[LAK on r²SCAN geometries] amorphous InGaZnO4 generated with a cooling rate of 3 K/ps, In atom (bonded to 6 O; 3.63 Å from the defect) at an O vacancy holding one H (charge -1; as H on metal; the missing O was bonded to 1 In, 1 Ga and 2 Zn; nearest metals Ga at 1.7 Å, Zn at 1.9 Å, In at 2.4 Å, Zn at 2.5 Å and Ga at 3.5 Å) (remark: such values missed their lab check, which had only other elements; a learned potential made the glass; it may ionize in a larger cell; metals trap two of the electrons, and in HSE06 such forms are almost never as stable as charge +1): C_Q(¹¹⁵In) = -159 MHz
[HSE06 on r²SCAN geometries] amorphous 4:2:3 indium-gallium-zinc oxide, In atom (neighbours O at 2.07, 2.09, 2.16 and 2.39 Å; H at 1.82 Å; nearest metal Zn at 3.03 Å; 1.82 Å from the defect) at interstitial H (charge -1; as H on metal; nearest metals In at 1.8 Å, Ga at 2.3 Å, Ga at 2.7 Å, Zn at 2.8 Å and Zn at 3.0 Å) (remark: such values missed their lab check, which had only other elements; a learned potential made the glass; usually not the lowest form at this charge): C_Q(¹¹⁵In) = 255 MHz, EFG asymmetry parameter η = 0.21
[HSE06 on r²SCAN geometries] amorphous 4:1:1 indium-gallium-zinc oxide, In atom (bonded to 6 O; 2.68 Å from the defect) at an O vacancy holding two H (charge +2; as one H on metal and a hydroxyl; the missing O was bonded to 4 In; nearest metals In at 2.1 Å, In at 2.2 Å, In at 2.3 Å, In at 2.7 Å and In at 3.6 Å) (remark: such values missed their lab check, which had only other elements; a learned potential made the glass; includes a lasting rearrangement of the glass): C_Q(¹¹⁵In) = -191 MHz
[HSE06 on r²SCAN geometries] a-InGaO (In:Ga = 3:1), In atom (neighbours O at 2.07, 2.11, 2.11, 2.19 and 2.25 Å; nearest metal In at 3.16 Å; 2.31 Å from the defect) at an O vacancy (charge +2; the missing O was bonded to 3 In; nearest metals In at 2.2 Å, In at 2.3 Å, In at 2.3 Å, In at 3.6 Å and In at 3.6 Å) (remark: such values missed their lab check, which had only other elements; a learned potential made the glass): C_Q(¹¹⁵In) = -189 MHz, EFG asymmetry parameter η = 0.68
[HSE06 on r²SCAN geometries] amorphous In2O3, In atom (bonded to 5 O; 3.14 Å from the defect) at interstitial H (charge -1; as H on metal; nearest metals In at 1.9 Å, In at 2.0 Å, In at 2.9 Å, In at 3.1 Å and In at 3.1 Å) (remark: such values missed their lab check, which had only other elements; a learned potential made the glass; usually not the lowest form at this charge): C_Q(¹¹⁵In) = 147 MHz
[HSE06 on r²SCAN geometries] amorphous 3:1:2 indium-gallium-zinc oxide, In atom (with a share of the trapped electrons; neighbours O at 2.11, 2.19, 2.27 and 2.34 Å; nearest metal Zn at 2.88 Å; 1.99 Å from the defect) at an O vacancy (charge 0; the missing O was bonded to 2 In and 2 Zn; nearest metals Zn at 1.7 Å, In at 2.0 Å, Zn at 2.3 Å, In at 2.5 Å and In at 3.2 Å) (remark: such values missed their lab check, which had only other elements; a learned potential made the glass; it may ionize in a larger cell): C_Q(¹¹⁵In) = -241 MHz, EFG asymmetry parameter η = 0.32
[HSE06 on r²SCAN geometries] amorphous In-Ga-Zn oxide (In:Ga:Zn = 1:1:2), In atom (bonded to 5 O; 2.77 Å from the defect) at interstitial H (charge +1; as a hydroxyl; nearest metals Zn at 2.6 Å, In at 2.6 Å, In at 2.8 Å, Zn at 2.8 Å and Ga at 3.0 Å) (remark: such values missed their lab check, which had only other elements; a learned potential made the glass): C_Q(¹¹⁵In) = 145 MHz
[LAK on r²SCAN geometries] amorphous In-Ga-Zn oxide (In:Ga:Zn = 2:1:1), In atom (bonded to 5 O; to 6 O without the defect; 2.55 Å from the defect) at an O vacancy (charge 0; the missing O was bonded to 3 In and 1 Zn; nearest metals Zn at 1.7 Å, In at 2.1 Å, In at 2.1 Å, In at 2.6 Å and In at 3.5 Å) (remark: such values missed their lab check, which had only other elements; a learned potential made the glass): C_Q(¹¹⁵In) = 258 MHz
[HSE06 on r²SCAN geometries] amorphous In-Ga-Zn oxide (In:Ga:Zn = 2:2:1), In atom (bonded to 6 O; 4.00 Å from the defect) at interstitial H (charge -1; as a hydroxyl; nearest metals Zn at 2.4 Å, In at 2.7 Å, In at 2.8 Å, Ga at 2.9 Å and In at 3.1 Å) (remark: such values missed their lab check, which had only other elements; a learned potential made the glass; metals trap two of the electrons, and in HSE06 such forms are almost never as stable as charge +1): C_Q(¹¹⁵In) = -149 MHz
[DFT-r2SCAN] amorphous In-Zn oxide (In:Zn = 2:1), In atom (bonded to 6 O at 2.11 to 2.37 Å), defect-free, quenched sample 1 (remark: such values missed their lab check, which had only other elements; a learned potential made the glass): C_Q(¹¹⁵In) = 178 MHz, EFG asymmetry parameter η = 0.79
[HSE06 on r²SCAN geometries] amorphous 3:1:1 indium-gallium-zinc oxide, In atom (bonded to 5 O; 3.61 Å from the defect) at an O vacancy (charge +2; the missing O was bonded to 1 In and 2 Ga; nearest metals Ga at 2.0 Å, In at 2.1 Å, Ga at 2.3 Å, Zn at 2.7 Å and In at 3.4 Å) (remark: such values missed their lab check, which had only other elements; a learned potential made the glass): C_Q(¹¹⁵In) = -326 MHz
[LAK on r²SCAN geometries] a-InZnO (In:Zn = 5:1), In atom (bonded to 5 O and 1 H; to 5 O without the defect; 1.98 Å from the defect) at an O vacancy holding one H (charge +1; as H on metal; the missing O was bonded to 4 In; nearest metals In at 2.2 Å, In at 2.3 Å, In at 2.5 Å, In at 2.7 Å and Zn at 2.9 Å) (remark: such values missed their lab check, which had only other elements; a learned potential made the glass; the sign means little, as η is near 1): C_Q(¹¹⁵In) = 225 MHz